Relaxed structures from a DFT study of Al(CH3CH(CH2)CH3)3 adsorbed on Al-terminated RuAl(100) precovered with 11.2 F per nm²

They can include metastable forms and reference structures, such as a clean host or a free molecule. Learned potentials proposed many of the starting structures, and made any amorphous part.

A slab (Al73C12F18H27Ru54), relaxed in rev-vdW-DF2 with the first 72 atoms held:
184
Lattice="12.6974 0 0 0 12.6974 0 0 0 30" pbc="T T F"
Al 0 0 6
Al 4.233 0 6
Al 8.465 0 6
Al 2.116 2.116 6
Al 6.349 2.116 6
Al 10.581 2.116 6
Al 0 4.233 6
Al 4.233 4.233 6
Al 8.465 4.233 6
Al 2.116 6.349 6
Al 6.349 6.349 6
Al 10.581 6.349 6
Al 0 8.465 6
Al 4.233 8.465 6
Al 8.465 8.465 6
Al 2.116 10.581 6
Al 6.349 10.581 6
Al 10.581 10.581 6
Ru 2.116 0 7.496
Ru 6.349 0 7.496
Ru 10.581 0 7.496
Ru 0 2.116 7.496
Ru 4.233 2.116 7.496
Ru 8.465 2.116 7.496
Ru 2.116 4.233 7.496
Ru 6.349 4.233 7.496
Ru 10.581 4.233 7.496
Ru 0 6.349 7.496
Ru 4.233 6.349 7.496
Ru 8.465 6.349 7.496
Ru 2.116 8.465 7.496
Ru 6.349 8.465 7.496
Ru 10.581 8.465 7.496
Ru 0 10.581 7.496
Ru 4.233 10.581 7.496
Ru 8.465 10.581 7.496
Al 0 0 8.993
Al 4.233 0 8.993
Al 8.465 0 8.993
Al 2.116 2.116 8.993
Al 6.349 2.116 8.993
Al 10.581 2.116 8.993
Al 0 4.233 8.993
Al 4.233 4.233 8.993
Al 8.465 4.233 8.993
Al 2.116 6.349 8.993
Al 6.349 6.349 8.993
Al 10.581 6.349 8.993
Al 0 8.465 8.993
Al 4.233 8.465 8.993
Al 8.465 8.465 8.993
Al 2.116 10.581 8.993
Al 6.349 10.581 8.993
Al 10.581 10.581 8.993
Ru 2.116 0 10.489
Ru 6.349 0 10.489
Ru 10.581 0 10.489
Ru 0 2.116 10.489
Ru 4.233 2.116 10.489
Ru 8.465 2.116 10.489
Ru 2.116 4.233 10.489
Ru 6.349 4.233 10.489
Ru 10.581 4.233 10.489
Ru 0 6.349 10.489
Ru 4.233 6.349 10.489
Ru 8.465 6.349 10.489
Ru 2.116 8.465 10.489
Ru 6.349 8.465 10.489
Ru 10.581 8.465 10.489
Ru 0 10.581 10.489
Ru 4.233 10.581 10.489
Ru 8.465 10.581 10.489
Al 12.689 8.443 11.871
Al 2.124 10.624 11.892
Al 4.277 0.023 11.978
Al 2.148 2.142 12
Al 6.367 2.115 11.963
Al 10.59 2.095 11.968
Al 0.017 4.248 11.984
Al 8.428 4.219 11.999
Al 4.21 4.258 11.988
Al 6.335 6.326 11.995
Al 10.542 6.335 11.951
Al 2.115 6.38 12.001
Al 4.215 8.461 11.992
Al 8.473 8.456 11.984
Al 6.32 10.575 11.993
Al 10.585 10.568 11.981
Al 0.016 12.672 11.981
Al 8.482 12.685 11.968
Ru 10.567 4.213 13.442
Ru 12.61 6.443 13.45
Ru 2.195 12.679 13.448
Ru 6.382 0.02 13.482
Ru 0.015 2.115 13.479
Ru 8.468 2.079 13.483
Ru 4.323 2.167 13.528
Ru 2.112 4.272 13.545
Ru 8.466 6.334 13.487
Ru 4.222 6.364 13.539
Ru 10.674 8.436 13.501
Ru 6.333 8.457 13.501
Ru 1.999 8.664 13.499
Ru 0.061 10.411 13.472
Ru 4.133 10.595 13.51
Ru 8.464 10.579 13.469
Ru 10.601 12.664 13.483
Ru 6.287 4.16 13.55
Al 2.059 6.433 14.832
Al 8.472 8.47 14.846
Al 0.023 12.691 14.786
Al 2.119 2.126 14.894
Al 10.621 2.086 14.917
Al 12.692 4.235 14.883
Al 6.364 6.354 14.92
Al 4.217 8.462 14.93
Al 6.321 10.571 14.875
Al 8.448 4.182 15.019
Al 10.583 10.58 15.027
Al 4.304 0.061 15.083
Al 4.142 4.304 15.149
Al 10.508 6.202 15.075
Al 8.606 12.561 15.092
Al 6.6 1.909 15.357
Al 2.036 10.919 15.407
Al 0.019 8.376 15.652
F 9.447 5.166 16.247
F 5.189 1.176 16.328
F 7.419 3.287 16.326
F 1.248 7.085 16.326
F 11.397 7.176 16.347
F 11.528 9.669 16.335
F 9.6 11.515 16.303
F 0.716 12.018 16.296
F 7.714 0.745 16.37
F 1.348 9.558 16.391
F 3.379 11.742 16.368
F 12.319 4.506 16.507
F 6.315 10.81 16.547
F 2.112 1.847 16.555
F 10.466 1.984 16.591
F 4.039 8.424 16.605
F 6.719 6.502 16.702
F 8.454 8.437 16.652
C 4.459 4.539 17.127
H 5.537 4.324 17.238
H 4.364 5.636 17.27
H 1.697 4.351 17.494
H 3.58 2.762 18.007
Al 7.607 7.495 18.047
H 5.737 9.16 18.111
C 3.684 3.831 18.248
H 9.916 6.454 18.221
C 2.291 4.429 18.414
H 8.154 4.504 18.563
H 7.709 10.918 18.577
H 10.613 4.155 18.665
H 2.359 5.497 18.686
C 9.049 6.461 18.899
C 6.236 8.597 18.914
H 1.723 3.913 19.202
H 5.464 7.921 19.33
H 8.816 9.741 19.335
C 8.725 5.023 19.357
H 5.469 3.477 19.47
C 7.937 10.391 19.514
C 4.473 3.938 19.56
C 10.011 4.217 19.582
H 4.612 4.994 19.846
H 9.378 7.047 19.78
H 9.783 3.189 19.906
C 6.739 9.568 20
H 5.918 10.282 20.209
H 8.243 11.137 20.264
H 3.937 3.434 20.379
H 10.626 4.694 20.364
H 6.935 5.606 20.488
C 7.867 5.035 20.624
H 7.592 4.014 20.931
H 7.901 8.15 21.191
C 7.062 8.854 21.314
H 8.421 5.499 21.455
H 6.198 8.28 21.681
H 7.348 9.575 22.095

A slab (Al73C12F18H27Ru54), relaxed in rev-vdW-DF2 with the first 72 atoms held:
184
Lattice="12.6974 0 0 0 12.6974 0 0 0 30" pbc="T T F"
Al 0 0 6
Al 4.233 0 6
Al 8.465 0 6
Al 2.116 2.116 6
Al 6.349 2.116 6
Al 10.581 2.116 6
Al 0 4.233 6
Al 4.233 4.233 6
Al 8.465 4.233 6
Al 2.116 6.349 6
Al 6.349 6.349 6
Al 10.581 6.349 6
Al 0 8.465 6
Al 4.233 8.465 6
Al 8.465 8.465 6
Al 2.116 10.581 6
Al 6.349 10.581 6
Al 10.581 10.581 6
Ru 2.116 0 7.496
Ru 6.349 0 7.496
Ru 10.581 0 7.496
Ru 0 2.116 7.496
Ru 4.233 2.116 7.496
Ru 8.465 2.116 7.496
Ru 2.116 4.233 7.496
Ru 6.349 4.233 7.496
Ru 10.581 4.233 7.496
Ru 0 6.349 7.496
Ru 4.233 6.349 7.496
Ru 8.465 6.349 7.496
Ru 2.116 8.465 7.496
Ru 6.349 8.465 7.496
Ru 10.581 8.465 7.496
Ru 0 10.581 7.496
Ru 4.233 10.581 7.496
Ru 8.465 10.581 7.496
Al 0 0 8.993
Al 4.233 0 8.993
Al 8.465 0 8.993
Al 2.116 2.116 8.993
Al 6.349 2.116 8.993
Al 10.581 2.116 8.993
Al 0 4.233 8.993
Al 4.233 4.233 8.993
Al 8.465 4.233 8.993
Al 2.116 6.349 8.993
Al 6.349 6.349 8.993
Al 10.581 6.349 8.993
Al 0 8.465 8.993
Al 4.233 8.465 8.993
Al 8.465 8.465 8.993
Al 2.116 10.581 8.993
Al 6.349 10.581 8.993
Al 10.581 10.581 8.993
Ru 2.116 0 10.489
Ru 6.349 0 10.489
Ru 10.581 0 10.489
Ru 0 2.116 10.489
Ru 4.233 2.116 10.489
Ru 8.465 2.116 10.489
Ru 2.116 4.233 10.489
Ru 6.349 4.233 10.489
Ru 10.581 4.233 10.489
Ru 0 6.349 10.489
Ru 4.233 6.349 10.489
Ru 8.465 6.349 10.489
Ru 2.116 8.465 10.489
Ru 6.349 8.465 10.489
Ru 10.581 8.465 10.489
Ru 0 10.581 10.489
Ru 4.233 10.581 10.489
Ru 8.465 10.581 10.489
Al 0.018 0.008 11.934
Al 10.56 2.146 11.85
Al 6.307 10.579 11.931
Al 8.503 12.649 11.904
Al 4.269 0.017 11.982
Al 2.105 2.119 11.995
Al 6.362 2.127 11.993
Al 0.05 4.245 11.96
Al 4.246 4.245 12.014
Al 8.466 4.198 12.002
Al 2.138 6.341 11.988
Al 6.356 6.35 12.006
Al 10.575 6.338 11.985
Al 4.22 8.437 11.973
Al 8.444 8.445 11.986
Al 12.672 8.5 11.982
Al 2.094 10.564 11.955
Al 10.539 10.607 11.997
Ru 4.206 10.54 13.431
Ru 10.635 0.204 13.502
Ru 8.583 1.915 13.503
Ru 4.247 2.121 13.525
Ru 12.535 2.095 13.472
Ru 10.683 4.136 13.458
Ru 2.122 4.242 13.523
Ru 8.479 6.31 13.53
Ru 0.019 6.368 13.459
Ru 4.244 6.395 13.537
Ru 2.089 8.471 13.475
Ru 6.295 8.529 13.532
Ru 10.555 8.478 13.495
Ru 8.304 10.588 13.512
Ru 12.662 10.674 13.483
Ru 2.119 12.643 13.458
Ru 6.497 12.669 13.486
Ru 6.367 4.217 13.551
Al 4.261 0.011 14.789
Al 2.106 2.115 14.805
Al 8.518 4.154 14.818
Al 10.545 10.596 14.775
Al 6.367 2.102 14.933
Al 6.369 6.342 14.918
Al 10.597 6.342 14.878
Al 8.481 8.434 14.904
Al 12.639 8.507 14.905
Al 1.982 10.623 15.05
Al 4.248 4.21 15.075
Al 0.094 4.35 15.094
Al 2.113 6.356 15.071
Al 0.234 0.153 15.3
Al 3.989 8.575 15.268
Al 6.106 10.74 15.288
Al 8.583 12.368 15.409
Al 10.515 2.201 15.664
F 1.411 1.387 16.285
F 11.858 3.382 16.35
F 9.305 3.508 16.329
F 1.07 5.424 16.31
F 3.156 7.271 16.335
F 5.42 9.307 16.27
F 2.945 9.805 16.317
F 9.924 11.248 16.318
F 0.94 11.534 16.35
F 4.851 11.92 16.282
F 11.633 0.862 16.384
F 9.186 1.032 16.424
F 10.854 6.184 16.537
F 7.347 11.478 16.464
F 6.523 1.944 16.606
F 0.098 8.635 16.578
F 6.425 6.589 16.713
F 8.396 8.312 16.705
C 4.242 4.325 17.084
H 2.269 3.405 17.227
H 4.03 1.569 17.331
H 4.156 5.397 17.325
H 5.252 4.018 17.409
C 3.176 3.522 17.855
H 9.394 5.587 18.022
H 7.347 4.148 18.083
Al 7.518 7.337 18.063
C 3.678 2.124 18.215
H 6.183 9.467 18.435
H 2.891 1.528 18.7
C 8.573 5.819 18.717
H 2.295 5.259 18.849
H 4.541 2.191 18.897
H 9.548 3.256 18.918
H 8.519 10.584 18.898
C 7.778 4.532 19.028
C 2.71 4.274 19.109
C 6.535 8.677 19.116
H 9.338 9.088 19.414
H 5.615 8.216 19.526
C 8.691 3.434 19.584
H 1.93 3.706 19.64
H 5.892 5.513 19.595
H 9.077 6.153 19.645
H 8.148 2.484 19.707
C 8.667 9.901 19.749
H 3.553 4.427 19.8
C 6.621 4.79 19.997
H 6.072 3.862 20.22
C 7.334 9.343 20.26
H 9.203 10.452 20.537
H 9.091 3.731 20.567
H 6.74 10.2 20.63
H 6.998 5.195 20.951
H 8.183 7.543 21.167
C 7.554 8.403 21.447
H 6.598 8.009 21.826
H 8.058 8.925 22.274

A slab (Al73C12F18H27Ru54), relaxed in rev-vdW-DF2 with the first 72 atoms held:
184
Lattice="12.6974 0 0 0 12.6974 0 0 0 30" pbc="T T F"
Al 0 0 6
Al 4.233 0 6
Al 8.465 0 6
Al 2.116 2.116 6
Al 6.349 2.116 6
Al 10.581 2.116 6
Al 0 4.233 6
Al 4.233 4.233 6
Al 8.465 4.233 6
Al 2.116 6.349 6
Al 6.349 6.349 6
Al 10.581 6.349 6
Al 0 8.465 6
Al 4.233 8.465 6
Al 8.465 8.465 6
Al 2.116 10.581 6
Al 6.349 10.581 6
Al 10.581 10.581 6
Ru 2.116 0 7.496
Ru 6.349 0 7.496
Ru 10.581 0 7.496
Ru 0 2.116 7.496
Ru 4.233 2.116 7.496
Ru 8.465 2.116 7.496
Ru 2.116 4.233 7.496
Ru 6.349 4.233 7.496
Ru 10.581 4.233 7.496
Ru 0 6.349 7.496
Ru 4.233 6.349 7.496
Ru 8.465 6.349 7.496
Ru 2.116 8.465 7.496
Ru 6.349 8.465 7.496
Ru 10.581 8.465 7.496
Ru 0 10.581 7.496
Ru 4.233 10.581 7.496
Ru 8.465 10.581 7.496
Al 0 0 8.993
Al 4.233 0 8.993
Al 8.465 0 8.993
Al 2.116 2.116 8.993
Al 6.349 2.116 8.993
Al 10.581 2.116 8.993
Al 0 4.233 8.993
Al 4.233 4.233 8.993
Al 8.465 4.233 8.993
Al 2.116 6.349 8.993
Al 6.349 6.349 8.993
Al 10.581 6.349 8.993
Al 0 8.465 8.993
Al 4.233 8.465 8.993
Al 8.465 8.465 8.993
Al 2.116 10.581 8.993
Al 6.349 10.581 8.993
Al 10.581 10.581 8.993
Ru 2.116 0 10.489
Ru 6.349 0 10.489
Ru 10.581 0 10.489
Ru 0 2.116 10.489
Ru 4.233 2.116 10.489
Ru 8.465 2.116 10.489
Ru 2.116 4.233 10.489
Ru 6.349 4.233 10.489
Ru 10.581 4.233 10.489
Ru 0 6.349 10.489
Ru 4.233 6.349 10.489
Ru 8.465 6.349 10.489
Ru 2.116 8.465 10.489
Ru 6.349 8.465 10.489
Ru 10.581 8.465 10.489
Ru 0 10.581 10.489
Ru 4.233 10.581 10.489
Ru 8.465 10.581 10.489
Al 2.071 6.312 11.894
Al 4.253 8.456 11.863
Al 6.399 10.6 11.917
Al 8.476 0.022 11.961
Al 2.125 2.11 12.01
Al 6.336 2.135 11.979
Al 10.611 2.1 11.987
Al 0.003 4.183 11.98
Al 4.237 4.236 11.994
Al 8.443 4.263 11.977
Al 6.312 6.365 11.998
Al 10.555 6.356 11.971
Al 0.02 8.473 11.988
Al 8.448 8.486 12.002
Al 2.126 10.584 11.986
Al 10.618 10.576 11.99
Al 4.203 12.695 11.999
Al 12.689 12.675 12.005
Ru 8.497 2.134 13.437
Ru 0.004 6.283 13.44
Ru 2.268 8.349 13.434
Ru 4.346 10.482 13.442
Ru 6.367 12.66 13.438
Ru 0.012 2.08 13.506
Ru 4.231 2.116 13.529
Ru 10.572 4.243 13.468
Ru 2.126 4.298 13.521
Ru 6.331 4.264 13.528
Ru 4.038 6.442 13.506
Ru 8.426 6.379 13.515
Ru 10.581 8.453 13.483
Ru 6.245 8.569 13.47
Ru 8.487 10.661 13.501
Ru 10.523 12.668 13.543
Ru 0.055 10.572 13.563
Ru 2.101 12.666 13.578
Al 6.344 2.135 14.846
Al 6.283 6.402 14.841
Al 0.009 8.438 14.807
Al 8.438 4.276 14.946
Al 10.552 6.367 14.928
Al 8.457 8.482 14.898
Al 2.215 10.494 14.85
Al 10.628 10.513 14.95
Al 4.243 12.685 14.891
Al 2.136 2.111 14.966
Al 10.602 2.161 15.021
Al 4.254 4.226 14.967
Al 12.663 12.677 15.031
Al 12.654 4.16 15.058
Al 6.466 10.683 15.154
Al 8.335 0.285 15.3
Al 1.801 6.403 15.382
Al 4.341 8.398 15.65
F 9.673 1.17 16.298
F 7.096 1.438 16.302
F 11.612 3.165 16.256
F 5.617 7.16 16.343
F 0.674 7.693 16.289
F 3.022 9.635 16.251
F 7.595 11.616 16.323
F 0.961 5.071 16.352
F 3.137 7.119 16.4
F 5.526 9.693 16.371
F 4.663 12.417 16.508
F 1.912 2.146 16.639
F 8.485 4.111 16.621
F 4.224 4.363 16.642
F 10.758 6.306 16.593
F 8.232 8.67 16.558
F 10.792 10.401 16.627
F 12.393 0.068 16.835
H 2.163 12.03 17.648
H 0.492 10.025 17.78
H 9.762 11.89 17.813
H 10.295 3.144 18.277
H 0.072 2.36 18.41
H 12.235 4.754 18.43
H 1.817 9.018 18.423
H 3.471 11.052 18.357
C 2.606 11.682 18.6
Al 11.864 0.116 18.705
H 9.661 9.599 18.747
C 1.018 9.719 18.703
H 9.308 0.633 18.785
C 9.847 12.374 18.798
H 2.978 12.58 19.115
C 11.991 2.157 19.173
C 10.888 3.181 19.206
H 10.747 5.358 19.191
C 11.534 4.593 19.259
H 0.289 9.167 19.316
C 1.57 10.938 19.438
H 8.245 11.401 19.719
C 9.852 10 19.752
H 10.933 9.934 19.943
C 9.347 11.437 19.891
C 0.452 11.883 19.886
H 12.461 2.018 20.163
H 12.082 4.72 20.206
H 2.091 10.566 20.343
H 9.403 2.065 20.363
C 9.946 3.018 20.398
H 9.202 3.827 20.412
H 0.904 0.003 20.482
H 9.35 9.348 20.483
H 12.491 11.351 20.602
H 10.506 3.053 21.347
C 9.533 11.97 21.316
H 9.063 0.256 21.45
H 10.602 12.07 21.565
H 9.087 11.28 22.046

A slab (Al73C12F18H27Ru54), relaxed in rev-vdW-DF2 with the first 72 atoms held:
184
Lattice="12.6974 0 0 0 12.6974 0 0 0 30" pbc="T T F"
Al 0 0 6
Al 4.232 0 6
Al 8.465 0 6
Al 2.116 2.116 6
Al 6.349 2.116 6
Al 10.581 2.116 6
Al 0 4.232 6
Al 4.232 4.232 6
Al 8.465 4.232 6
Al 2.116 6.349 6
Al 6.349 6.349 6
Al 10.581 6.349 6
Al 0 8.465 6
Al 4.232 8.465 6
Al 8.465 8.465 6
Al 2.116 10.581 6
Al 6.349 10.581 6
Al 10.581 10.581 6
Ru 2.116 0 7.496
Ru 6.349 0 7.496
Ru 10.581 0 7.496
Ru 0 2.116 7.496
Ru 4.232 2.116 7.496
Ru 8.465 2.116 7.496
Ru 2.116 4.232 7.496
Ru 6.349 4.232 7.496
Ru 10.581 4.232 7.496
Ru 0 6.349 7.496
Ru 4.232 6.349 7.496
Ru 8.465 6.349 7.496
Ru 2.116 8.465 7.496
Ru 6.349 8.465 7.496
Ru 10.581 8.465 7.496
Ru 0 10.581 7.496
Ru 4.232 10.581 7.496
Ru 8.465 10.581 7.496
Al 0 0 8.993
Al 4.232 0 8.993
Al 8.465 0 8.993
Al 2.116 2.116 8.993
Al 6.349 2.116 8.993
Al 10.581 2.116 8.993
Al 0 4.232 8.993
Al 4.232 4.232 8.993
Al 8.465 4.232 8.993
Al 2.116 6.349 8.993
Al 6.349 6.349 8.993
Al 10.581 6.349 8.993
Al 0 8.465 8.993
Al 4.232 8.465 8.993
Al 8.465 8.465 8.993
Al 2.116 10.581 8.993
Al 6.349 10.581 8.993
Al 10.581 10.581 8.993
Ru 2.116 0 10.489
Ru 6.349 0 10.489
Ru 10.581 0 10.489
Ru 0 2.116 10.489
Ru 4.232 2.116 10.489
Ru 8.465 2.116 10.489
Ru 2.116 4.232 10.489
Ru 6.349 4.232 10.489
Ru 10.581 4.232 10.489
Ru 0 6.349 10.489
Ru 4.232 6.349 10.489
Ru 8.465 6.349 10.489
Ru 2.116 8.465 10.489
Ru 6.349 8.465 10.489
Ru 10.581 8.465 10.489
Ru 0 10.581 10.489
Ru 4.232 10.581 10.489
Ru 8.465 10.581 10.489
Al 6.34 10.59 11.836
Al 10.618 2.174 11.906
Al 2.061 6.311 11.899
Al 4.255 8.428 11.869
Al 8.512 12.676 11.876
Al 2.109 2.109 12.034
Al 6.351 2.115 11.977
Al 0.041 4.176 11.995
Al 4.25 4.23 11.986
Al 8.45 4.235 11.99
Al 6.308 6.372 12.021
Al 10.555 6.379 11.979
Al 0 8.487 11.998
Al 8.455 8.472 11.986
Al 2.109 10.582 11.986
Al 10.568 10.626 12.023
Al 0.01 12.673 11.986
Al 4.234 12.688 12.001
Ru 8.564 1.987 13.435
Ru 10.624 4.251 13.45
Ru 2.247 8.348 13.432
Ru 4.351 10.434 13.438
Ru 6.507 12.584 13.448
Ru 10.546 0.233 13.536
Ru 4.264 2.108 13.532
Ru 6.343 4.229 13.548
Ru 2.165 4.291 13.534
Ru 12.693 6.298 13.453
Ru 4.011 6.42 13.528
Ru 8.43 6.383 13.524
Ru 10.553 8.501 13.521
Ru 6.269 8.662 13.522
Ru 8.265 10.65 13.509
Ru 12.629 2.034 13.57
Ru 0.002 10.601 13.602
Ru 2.112 12.66 13.567
Al 6.425 2.047 14.833
Al 8.451 4.259 14.815
Al 6.283 6.399 14.81
Al 12.684 8.459 14.819
Al 2.206 10.484 14.825
Al 10.506 10.65 14.792
Al 4.258 12.679 14.78
Al 2.141 2.102 14.94
Al 10.559 6.374 14.929
Al 0.032 4.195 15.048
Al 4.282 4.2 15.004
Al 8.462 8.467 14.958
Al 0.038 12.643 15.112
Al 10.453 2.486 15.341
Al 1.795 6.446 15.389
Al 6.162 10.783 15.454
Al 8.561 12.689 15.602
Al 4.314 8.287 15.668
F 2.998 9.617 16.213
F 7.237 1.321 16.279
F 9.133 3.611 16.322
F 0.655 7.742 16.313
F 9.872 11.358 16.299
F 4.932 12.022 16.299
F 9.785 1.167 16.422
F 11.751 3.274 16.368
F 1.014 5.109 16.37
F 5.617 7.033 16.351
F 3.112 7.104 16.484
F 5.461 9.499 16.532
F 7.432 11.521 16.529
F 2.111 2.022 16.626
F 10.689 6.268 16.605
F 8.327 8.656 16.624
F 4.307 4.29 16.68
F 12.584 12.617 16.911
H 2.503 11.968 17.75
H 0.823 9.944 17.935
H 0.346 2.485 18.057
H 9.994 12.499 18.174
H 3.829 10.954 18.383
H 2.17 8.928 18.507
H 9.894 9.961 18.545
H 12.29 4.869 18.566
C 2.986 11.596 18.673
C 1.391 9.633 18.831
Al 12.351 0.187 18.917
C 0.121 2.179 19.086
H 3.392 12.477 19.195
C 10.344 12.64 19.203
H 10.838 3.003 19.29
H 9.978 0.926 19.541
H 0.695 9.084 19.484
C 1.979 10.848 19.545
H 1.076 2.124 19.641
C 12.259 4.569 19.622
C 10.189 10.121 19.593
H 11.276 9.968 19.671
C 11.827 3.094 19.78
H 8.684 11.579 19.97
C 0.876 11.781 20.04
H 0.562 4.724 20.056
H 11.548 5.231 20.142
C 9.79 11.516 20.081
H 9.701 9.339 20.194
H 2.535 10.467 20.425
H 0.191 11.212 20.695
H 1.324 12.557 20.694
C 11.679 2.747 21.262
H 11.357 1.705 21.41
C 10.075 11.709 21.572
H 12.643 2.874 21.78
H 10.944 3.399 21.756
H 11.153 11.657 21.789
H 9.708 12.685 21.924
H 9.581 10.928 22.168

A slab (Al73C12F18H27Ru54), relaxed in rev-vdW-DF2 with the first 72 atoms held:
184
Lattice="12.6974 0 0 0 12.6974 0 0 0 30" pbc="T T F"
Al 0 0 6
Al 4.233 0 6
Al 8.465 0 6
Al 2.116 2.116 6
Al 6.349 2.116 6
Al 10.581 2.116 6
Al 0 4.233 6
Al 4.233 4.233 6
Al 8.465 4.233 6
Al 2.116 6.349 6
Al 6.349 6.349 6
Al 10.581 6.349 6
Al 0 8.465 6
Al 4.233 8.465 6
Al 8.465 8.465 6
Al 2.116 10.581 6
Al 6.349 10.581 6
Al 10.581 10.581 6
Ru 2.116 0 7.496
Ru 6.349 0 7.496
Ru 10.581 0 7.496
Ru 0 2.116 7.496
Ru 4.233 2.116 7.496
Ru 8.465 2.116 7.496
Ru 2.116 4.233 7.496
Ru 6.349 4.233 7.496
Ru 10.581 4.233 7.496
Ru 0 6.349 7.496
Ru 4.233 6.349 7.496
Ru 8.465 6.349 7.496
Ru 2.116 8.465 7.496
Ru 6.349 8.465 7.496
Ru 10.581 8.465 7.496
Ru 0 10.581 7.496
Ru 4.233 10.581 7.496
Ru 8.465 10.581 7.496
Al 0 0 8.993
Al 4.233 0 8.993
Al 8.465 0 8.993
Al 2.116 2.116 8.993
Al 6.349 2.116 8.993
Al 10.581 2.116 8.993
Al 0 4.233 8.993
Al 4.233 4.233 8.993
Al 8.465 4.233 8.993
Al 2.116 6.349 8.993
Al 6.349 6.349 8.993
Al 10.581 6.349 8.993
Al 0 8.465 8.993
Al 4.233 8.465 8.993
Al 8.465 8.465 8.993
Al 2.116 10.581 8.993
Al 6.349 10.581 8.993
Al 10.581 10.581 8.993
Ru 2.116 0 10.489
Ru 6.349 0 10.489
Ru 10.581 0 10.489
Ru 0 2.116 10.489
Ru 4.233 2.116 10.489
Ru 8.465 2.116 10.489
Ru 2.116 4.233 10.489
Ru 6.349 4.233 10.489
Ru 10.581 4.233 10.489
Ru 0 6.349 10.489
Ru 4.233 6.349 10.489
Ru 8.465 6.349 10.489
Ru 2.116 8.465 10.489
Ru 6.349 8.465 10.489
Ru 10.581 8.465 10.489
Ru 0 10.581 10.489
Ru 4.233 10.581 10.489
Ru 8.465 10.581 10.489
Al 8.457 4.212 11.926
Al 0.036 0.045 11.976
Al 8.523 0.005 11.957
Al 2.145 2.129 12.011
Al 6.351 2.058 11.953
Al 10.603 2.155 11.991
Al 4.199 4.187 11.963
Al 12.673 4.266 11.98
Al 6.316 6.3 11.97
Al 2.063 6.355 11.966
Al 10.557 6.394 11.956
Al 8.452 8.438 11.971
Al 0.001 8.493 11.969
Al 4.21 8.456 11.956
Al 6.339 10.531 11.976
Al 2.14 10.602 11.988
Al 10.603 10.648 11.987
Al 4.261 12.652 12.006
Ru 6.373 4.136 13.428
Ru 4.149 6.31 13.398
Ru 6.348 8.361 13.448
Ru 10.559 8.52 13.445
Ru 6.454 12.621 13.446
Ru 4.31 2.097 13.506
Ru 8.443 2.126 13.471
Ru 0.051 2.243 13.498
Ru 10.486 4.339 13.459
Ru 8.399 6.27 13.483
Ru 12.646 6.387 13.473
Ru 2.086 8.45 13.494
Ru 4.268 10.444 13.548
Ru 0.019 10.616 13.47
Ru 8.482 10.571 13.451
Ru 2.239 0.031 13.581
Ru 10.59 0.134 13.559
Ru 2.051 4.297 13.565
Al 0.056 0.066 14.704
Al 4.218 4.219 14.81
Al 2.127 10.593 14.865
Al 10.603 2.351 15.011
Al 10.465 6.484 14.999
Al 4.199 8.227 15.014
Al 8.451 8.459 14.968
Al 12.581 8.614 15.005
Al 6.395 10.464 15.015
Al 10.622 10.659 15.005
Al 4.448 12.547 14.977
Al 8.594 12.598 15.045
Al 2.193 2.124 15.064
Al 6.426 1.762 15.233
Al 12.524 4.465 15.239
Al 6.181 6.144 15.154
Al 8.23 4.072 15.265
Al 1.825 6.56 15.289
F 5.583 7.539 16.202
F 9.43 7.524 16.234
F 7.479 9.469 16.214
F 5.047 1.053 16.291
F 11.949 3.036 16.266
F 6.912 3.094 16.312
F 9.456 3.188 16.309
F 4.937 4.989 16.258
F 7.546 5.498 16.275
F 11.295 5.572 16.313
F 3.122 7.328 16.329
F 11.54 9.659 16.268
F 5.411 11.254 16.312
F 9.592 11.527 16.289
F 7.66 0.672 16.354
F 1.166 5.192 16.363
F 0.629 7.727 16.368
F 2.033 10.769 16.703
C 2.154 1.869 17.098
H 2.777 0.943 17.213
H 1.102 1.619 17.324
H 12.22 12.32 17.284
H 3.017 3.829 17.461
H 4.048 9.766 17.923
C 2.667 2.972 18.066
Al 1.825 11.791 18.185
H 10.106 0.654 18.258
H 4.7 2.174 18.308
C 12.585 12.067 18.306
H 0.649 3.774 18.415
H 12.154 11.061 18.49
H 4.28 12.091 18.828
C 3.857 2.522 18.919
H 1.853 9.118 18.938
H 12.35 1.383 19.041
C 1.554 3.5 18.976
C 3.893 9.949 19.002
C 3.472 11.427 19.18
C 10.471 0.387 19.261
C 12.002 0.372 19.314
H 3.103 7.941 19.349
H 6.016 10.334 19.31
H 4.213 3.354 19.545
H 1.894 4.393 19.523
H 5.549 8.63 19.528
C 2.803 8.99 19.489
H 10.06 12.091 19.506
H 3.56 1.701 19.593
H 1.277 2.737 19.723
C 5.228 9.67 19.696
H 10.057 1.115 19.974
H 3.335 11.653 20.254
H 2.594 9.148 20.56
C 12.5 0.071 20.73
H 0.901 0.147 20.805
H 5.144 9.832 20.783
H 12.213 11.748 21.035
H 12.072 0.772 21.461
